- decomposition of adsorbed Al(CH3CH(CH2)CH3)F to adsorbed AlF and CH3CH(CH2)CH3 on the Al/Ru termination of RuAl(110): harmonic transition-state theory on RPBE//rev-vdW-DF2 decadic logarithm of the forward rate coefficient in s⁻¹ at 200 °C 12.6, decadic logarithm of the forward rate coefficient in s⁻¹ at 300 °C 12.7, decadic logarithm of the forward rate coefficient in s⁻¹ at 400 °C 12.7, log10 of the reverse rate constant in s⁻¹ at 300 °C, per site at unit coverages 9.9
- reaction Ru(cymene)(chd)* + O* → Ru(chd)* + cyclo[C(CH(CH3)2)CHCHC(CH3)(O)CHCH]* on Ru(10-15), chd: 1,3-cyclohexadiene, cymene: p-cymene: harmonic transition-state theory on rev-vdW-DF2 (remark: this method missed its lab check on barriers; an adsorbate's ring lies on the surface, and has nearly left its metal; the barrier may be far too high, as the path may not begin at the reactant's lowest pose) common logarithm of the rate constant of the forward reaction in s⁻¹ per site, at 200 °C and unit coverages -17.6, common logarithm of the rate constant of the forward reaction in s⁻¹ per site, at 300 °C and unit coverages -12.3, common logarithm of the rate constant of the forward reaction in s⁻¹ per site, at 400 °C and unit coverages -8.6
- dissociation of Rh(acac)(CO)2* into Rh(CO)2* and acac* on Rh(211) holding 11.2 B adatoms per nm², 1.78 nm² cell, acac: acetylacetonate: harmonic transition-state theory on optB88-vdW//rev-vdW-DF2 (remark: the same calculation in rev-vdW-DF2 missed its lab check on clean surfaces' barriers; the surface itself rearranges; no saddle, and the path may rise further; may be too fast, as any rise to the separated fragments isn't counted) decadic logarithm of the forward rate coefficient in s⁻¹ at 200 °C 4.4, decadic logarithm of the forward rate coefficient in s⁻¹ at 300 °C 5.9, decadic logarithm of the forward rate coefficient in s⁻¹ at 400 °C 7.0
- reaction CCHCC* → CHCC* + C* on Al/Cu-terminated θ-CuAl2(101): harmonic transition-state theory on optB88-vdW//rev-vdW-DF2 (remark: the same calculation in rev-vdW-DF2 missed its lab check on barriers; the surface itself rearranges) decadic logarithm of the forward rate coefficient in s⁻¹ at 200 °C 3.7, decadic logarithm of the forward rate coefficient in s⁻¹ at 300 °C 5.4, decadic logarithm of the forward rate coefficient in s⁻¹ at 400 °C 6.6, log10 of the reverse rate constant in s⁻¹ at 300 °C, per site at unit coverages 3.5